Crystal; Space group; System; Functional; Remark; Result
Fe2CoNi2; R-3m; (10-11) surface, 6.4 Å film; r2SCAN; -; "electronic DOS in a window of about ±0.2 eV centered on the Fermi energy 0.823 states/eV per atom; near-E_F spin polarization -65.53 %; maximum atom-resolved spin moment 3.132 Bohr magnetons"
trigonal BiCoCuSn(11-20) surface; P3m1, trigonal; 4.1 Å film; HSE06; doubtful; electronic DOS in a window of about ±0.2 eV centered on the Fermi energy 0.357 states/eV per atom
hexagonal LiPbYb; P-6m2, hexagonal; -; r2SCAN; doubtful; electronic DOS in a window of about ±0.2 eV centered on the Fermi energy 6.266 states/eV per atom
monoclinic AsBi2La4N2; C2/m, monoclinic; -; BEEF-vdW; doubtful; electronic DOS in a window of about ±0.2 eV centered on the Fermi energy 0.285 states/eV per atom
Sc2TaNbGe2; P-4m2; (001) surface, 22.1 Å film; r2SCAN; -; electronic DOS in a window of about ±0.2 eV centered on the Fermi energy 0.832 states/eV per atom
tetragonal IrPt3(1 0 0) surface; P4/nmm, tetragonal; 8.2 Å film; r2SCAN; -; electronic DOS in a window of about ±0.2 eV centered on the Fermi energy 1.587 states/eV per atom
InVSe2; P-6m2; (11-20) surface, 4.9 Å film; r2SCAN; -; electronic DOS in a window of about ±0.2 eV centered on the Fermi energy 0.248 states/eV per atom
tetragonal AgTi4Zn; P4/mmm, tetragonal; -; PBEsol; -; "electronic DOS in a window of about ±0.2 eV centered on the Fermi energy 0.777 states/eV per atom; Hill-averaged shear modulus G_H 51.70 GPa; Hill-averaged Young's modulus 136.2 GPa; elastic modulus C11 195.7 GPa; elastic modulus C12 58.25 GPa; elastic modulus C13 116.4 GPa"
PdCu3Ga3; P63/m; (0001) surface, 6.3 Å film; r2SCAN; -; electronic DOS in a window of about ±0.2 eV centered on the Fermi energy 0.448 states/eV per atom
TiAuAl; P-6m2; (11-20) surface, 4.3 Å film; HSE06; doubtful; electronic DOS in a window of about ±0.2 eV centered on the Fermi energy 0.901 states/eV per atom
Pd2Ni2Zn3; R-3m; -; TM; -; electronic DOS in a window of about ±0.2 eV centered on the Fermi energy 0.515 states/eV per atom
tetragonal Cu4RuY5; P4/mmm, tetragonal; -; rev-vdW-DF2; -; electronic DOS in a window of about ±0.2 eV centered on the Fermi energy 0.643 states/eV per atom